DFT results

[r2SCAN] monoclinic AlRbTe₂ (space group No. 15): energy of formation = -0.97 eV/atom